{"formula": "Cs3YF6", "sg": "Fm-3m", "xc": "DFT-r2SCAN", "density [g/cm³]": 4.08, "energy above competing phases [meV/atom]": 35, "cohesive energy [eV/atom]": 4.68}
{"formula": "PbHfS₃", "sg": "Pnma", "xc": "r2SCAN+rVV10", "density [g/cm³]": 6.81, "energy above competing phases [meV/atom]": -17, "cohesive energy [eV/atom]": 5.17, "observed": "density 6.84 g/cm³ (orthorhombic, X-ray density)"}
{"formula": "CaZnN", "sg": "P4/nmm", "xc": "r2SCAN+rVV10", "density [g/cm³]": 4.29, "energy above competing phases [meV/atom]": 140, "cohesive energy [eV/atom]": 3.53, "states at Fermi level [per eV per atom]": 0.42}
{"formula": "RbScO₂", "sg": "P6₃/mmc", "xc": "DFT-r2SCAN", "density [g/cm³]": 4.61, "energy above competing phases [meV/atom]": -27, "cohesive energy [eV/atom]": 5.55}
{"formula": "ThCuAs₂", "sg": "P4/nmm", "xc": "DFT-r2SCAN", "density [g/cm³]": 9.15, "energy above competing phases [meV/atom]": 36, "cohesive energy [eV/atom]": 4.80, "states at Fermi level [per eV per atom]": 0.27}
{"formula": "W₉NiC₈", "sg": "P6̄m2", "xc": "DFT-r2SCAN", "density [g/cm³]": 15.44, "energy above competing phases [meV/atom]": 47, "cohesive energy [eV/atom]": 7.74, "states at Fermi level [per eV per atom]": 0.16}
{"formula": "KCd₂As₂", "sg": "P3̄m1", "xc": "DFT-r2SCAN", "density [g/cm³]": 4.96, "energy above competing phases [meV/atom]": 75, "cohesive energy [eV/atom]": 2.09, "states at Fermi level [per eV per atom]": 0.58}
{"formula": "Ba5B3CN5", "sg": "I4mm", "xc": "DFT-r2SCAN", "density [g/cm³]": 4.84, "energy above competing phases [meV/atom]": 37, "cohesive energy [eV/atom]": 5.29}
{"formula": "LuPtSn", "sg": "F4̄3m", "xc": "r2SCAN+rVV10", "density [g/cm³]": 11.84, "energy above competing phases [meV/atom]": 36, "cohesive energy [eV/atom]": 5.84, "states at Fermi level [per eV per atom]": 0.82}
{"formula": "Na₆AuSc₅O₁₂", "sg": "P1̄", "xc": "DFT-r2SCAN", "density [g/cm³]": 4.35, "energy above competing phases [meV/atom]": 44}
{"formula": "PbBiSbO₆", "sg": "P312", "xc": "r2SCAN+rVV10", "density [g/cm³]": 8.28, "energy above competing phases [meV/atom]": 52, "cohesive energy [eV/atom]": 4.19}
{"formula": "Ti₃V₂Ga₃", "sg": "P6₃/mcm", "xc": "DFT-r2SCAN", "density [g/cm³]": 6.10, "energy above competing phases [meV/atom]": -12, "cohesive energy [eV/atom]": 4.44, "states at Fermi level [per eV per atom]": 0.36}
{"formula": "Cs₃OCl", "sg": "Pnma", "xc": "r2SCAN+rVV10", "density [g/cm³]": 4.50, "energy above competing phases [meV/atom]": -18, "cohesive energy [eV/atom]": 2.97}
{"formula": "lithium bisulfide", "sg": "Ama2", "xc": "r2SCAN+rVV10", "density [g/cm³]": 1.44, "cohesive energy [eV/atom]": 3.21, "observed": "LiHS (P42/mmc): density 1.38 g/cm³"}
{"formula": "YCu₂InP₂", "sg": "P3̄m1", "xc": "DFT-r2SCAN", "density [g/cm³]": 5.81, "cohesive energy [eV/atom]": 4.14, "states at Fermi level [per eV per atom]": 0.208}
{"formula": "gadolinium oxide chloride", "sg": "R3̄m", "xc": "DFT-r2SCAN", "density [g/cm³]": 5.58, "energy above competing phases [meV/atom]": 21, "cohesive energy [eV/atom]": 6.08}
{"formula": "Pt₂AuCd", "sg": "P2/m", "xc": "DFT-PBE", "density [g/cm³]": 17.01, "energy above competing phases [meV/atom]": 24, "cohesive energy [eV/atom]": 3.87, "states at Fermi level [per eV per atom]": 0.50}
{"formula": "Lu3HfCN3", "sg": "R3m", "xc": "DFT-r2SCAN", "density [g/cm³]": 12.00, "energy above competing phases [meV/atom]": 58, "cohesive energy [eV/atom]": 6.93, "states at Fermi level [per eV per atom]": 0.05}
{"formula": "Mg(NH2)2", "sg": "I-42d", "xc": "r2SCAN+rVV10", "density [g/cm³]": 1.37, "energy above competing phases [meV/atom]": 17, "cohesive energy [eV/atom]": 3.56, "observed": "Mg(NH2)2 (I41/acd): density 1.38 g/cm³"}
{"formula": "RbSn₂F₅", "sg": "P2₁/m", "xc": "r2SCAN+rVV10", "density [g/cm³]": 4.68, "energy above competing phases [meV/atom]": 40, "cohesive energy [eV/atom]": 4.12}
{"formula": "Ca₄SbI₅", "sg": "C2/m", "case": "non-spin-polarized", "xc": "r2SCAN+rVV10", "density [g/cm³]": 4.02, "cohesive energy [eV/atom]": 3.61}
{"formula": "BaPd₂Ge", "sg": "Pmmn", "xc": "DFT-r2SCAN", "density [g/cm³]": 7.43, "energy above competing phases [meV/atom]": 23, "cohesive energy [eV/atom]": 4.24, "states at Fermi level [per eV per atom]": 0.38}
{"formula": "Ca₂ZrS₄", "sg": "Imma", "xc": "DFT-r2SCAN", "density [g/cm³]": 2.75, "cohesive energy [eV/atom]": 5.17}
{"formula": "ThCuSi", "sg": "P6₃/mmc", "xc": "DFT-r2SCAN", "density [g/cm³]": 8.85, "energy above competing phases [meV/atom]": -58, "cohesive energy [eV/atom]": 5.52, "states at Fermi level [per eV per atom]": 0.80}
{"formula": "dicalcium silicide", "sg": "Fm3̄m", "xc": "r2SCAN+rVV10", "density [g/cm³]": 1.98, "cohesive energy [eV/atom]": 3.63, "observed": "Ca2Si (Pnma): density 2.12 g/cm³ (X-ray)"}
{"formula": "ZnSbAsO₆", "sg": "P312", "xc": "DFT-r2SCAN", "density [g/cm³]": 6.12, "energy above competing phases [meV/atom]": 60, "cohesive energy [eV/atom]": 4.11}
{"formula": "trizinc divanadate", "sg": "R3̄m", "xc": "DFT-r2SCAN", "density [g/cm³]": 4.93, "energy above competing phases [meV/atom]": 22, "cohesive energy [eV/atom]": 4.94, "observed": "Zn3V2O8 (Cmce): density 5000 kg/m³"}
{"formula": "potassium iodate", "sg": "P2₁3", "xc": "r2SCAN+rVV10", "density [g/cm³]": 3.73, "energy above competing phases [meV/atom]": 27, "cohesive energy [eV/atom]": 3.21, "observed": "KIO3 (triclinic, P1): density 3.89 g/cm³"}
{"formula": "matlockite (lead chloride fluoride)", "xc": "DFT-r2SCAN", "density [g/cm³]": 7.09, "energy above competing phases [meV/atom]": -42, "cohesive energy [eV/atom]": 3.68, "observed": "density 7.05 g/cm³ (matlockite)"}
{"formula": "Na₃MoO₄Cl", "sg": "P4/nmm", "xc": "DFT-r2SCAN", "density [g/cm³]": 2.98, "energy above competing phases [meV/atom]": 1, "cohesive energy [eV/atom]": 4.60}
{"formula": "Rh₃Ga₂Ge₅", "sg": "I4̄3m", "xc": "DFT-r2SCAN", "density [g/cm³]": 8.25, "energy above competing phases [meV/atom]": 63, "cohesive energy [eV/atom]": 4.48, "states at Fermi level [per eV per atom]": 0.26}
{"formula": "YRe₂", "sg": "Fd3̄m", "xc": "DFT-PBE", "density [g/cm³]": 13.57, "energy above competing phases [meV/atom]": 27, "cohesive energy [eV/atom]": 6.80, "states at Fermi level [per eV per atom]": 0.82}